Simulation summary

CuIrO2 in R-3m by r2SCAN+U → density 9.74 g/cm³, energy above competing phases 157 meV/atom